## Zn2BeO3 [Imm2], interstitial H
HSE06 hybrid DFT results
transition level ε(+/0) measured from the VBM: 3.52 eV
transition level ε(+/0) measured down from the CBM: 0.06 eV

## CdZn4Te4S [Imm2], Al_Zn center, 4d position, fractional coordinates 0, 0.41, 0.05
r²SCAN+rVV10 with HSE06 band edges results
transition level ε(+/0) measured from the VBM: 2.00 eV
transition level ε(+/0) measured down from the CBM: 0.02 eV

## Bi14O16(SeO4)5 [C2], V_Bi center, 4c lattice site at (0.24, 0, 0.82) in reduced coordinates
HSE06 hybrid DFT results
transition level ε(+/3−) measured from the VBM: 1.69 eV
transition level ε(+/3−) measured down from the CBM: 2.17 eV

## Mg2SnSiP4 [I-4], V_Mg center, 2c lattice site at (0, 0.5, 0.25) in reduced coordinates
r²SCAN with HSE06 band edges results
remark: further charges may be stable
transition level ε(−/2−) measured from the VBM: 1.17 eV
transition level ε(−/2−) measured down from the CBM: 1.18 eV

## zinc-blende SiGe, As_Si–V_Si pair, modeled as an ordered alloy
r2SCAN meta-GGA results
remark: As_Si–v_Si(+1) can rearrange into a lower defect; at or just beyond a band edge in HSE06
transition level ε(2+/+) measured from the VBM: -0.19 eV

## Na5Hf2F13 [C2/m], O_F center, 2d position, fractional coordinates 0, 0.5, 0.5
r²SCAN with HSE06 band edges results
transition level ε(+/0) measured from the VBM: 1.81 eV
transition level ε(+/0) measured down from the CBM: 7.21 eV
transition level ε(0/−) measured from the VBM: 3.85 eV
transition level ε(0/−) measured down from the CBM: 5.17 eV

## HgZn3Se4 [Pmn21], Li on Hg's site
DD-RSH-CAM results
transition level ε(0/−) measured from the VBM: 0.06 eV
transition level ε(0/−) measured down from the CBM: 2.14 eV

## TiS3 [P21/m], Cl on S's site, site 2e at 0.74 0.25 0.45
r²SCAN+rVV10 with HSE06 band edges results
remark: further charges may be stable
transition level ε(+/0) measured from the VBM: 1.00 eV
transition level ε(+/0) measured down from the CBM: 0.08 eV

## M'-LuTaO4, W_Ta center
DD-RSH-CAM results
transition level ε(+/0) measured from the VBM: 4.19 eV
transition level ε(+/0) measured down from the CBM: 2.76 eV
transition level ε(0/−) measured from the VBM: 5.16 eV
transition level ε(0/−) measured down from the CBM: 1.80 eV

## wurtzstannite Cu2ZnSiSe4, H_i center
r²SCAN with HSE06 band edges results
transition level ε(+/−) measured from the VBM: 0.67 eV
transition level ε(+/−) measured down from the CBM: 1.00 eV

## BaCu2GeS4 [P3121], Co on Cu's site
r²SCAN with HSE06 band edges results
remark: further charges may be stable
transition level ε(+/0) measured from the VBM: 0.94 eV
transition level ε(+/0) measured down from the CBM: 1.45 eV
transition level ε(0/−) measured from the VBM: 2.30 eV
transition level ε(0/−) measured down from the CBM: 0.09 eV

## monoclinic wolframite ScNbO4, Cl_O center, on the 4g position, fractional coordinates 0.24, 0.11, 0.59
HSE06 hybrid DFT results
remark: further charges may be stable
transition level ε(+/0) measured from the VBM: 4.11 eV
transition level ε(+/0) measured down from the CBM: 1.10 eV
transition level ε(0/−) measured from the VBM: 4.24 eV
transition level ε(0/−) measured down from the CBM: 0.97 eV